| Compound | Space group | Method | Density [g/cm³] | Energy relative to the most stable decomposition products [meV per atom] | Atomization energy per atom [eV/atom] |
|---|---|---|---|---|---|
| Li2CaB6Te2 | Aea2 | r²SCAN+rVV10 | 3.51 | 199 | 4.86 |